| compound | space group | theory | remark | formation energy per atom [eV/atom] |
|---|---|---|---|---|
| trigonal Ti3S5O | P31m | r²SCAN+rVV10 | doubtful: it includes the strain energy of another functional's geometry | -1.84 |
| orthorhombic Al5N3O3 | Pmm2 | MS0 | - | -2.24 |